Crystal	Symmetry	Method	ρ [g/cm3]	Energy above the lowest-energy combination of other phases [meV per atom]	Cohesive energy Ec [eV atom⁻¹]
Hg2TiO4	Fddd	r2SCAN+rVV10	8.06	76	4.17